Simulation summary

We ran ωB97M-V/SMD//B3LYP-D4 on the aqueous cleavage of the Si-N bond of SiF3-NHSiH3 (a cluster model of silicon nitride) by water (helped by acetic acid) (3 further explicit waters, etchant at 1 mol/L, associative path) (remark: this method missed its lab check; ωB97M-V's Si-N barriers are far below those from measured etch rates) and found that its ΔG‡ at 25 °C (maximum rise in G from the reactants or any prior minimum) is 24.9 kJ mol⁻¹, its log10 of the Eyring rate constant per bond (s⁻¹) at 25 °C and 1 M etchant is 8.4 and its base-10 logarithm of the second-order rate constant per bond in L/(mol·s) from the Eyring equation at 25 °C and infinite dilution is 8.4.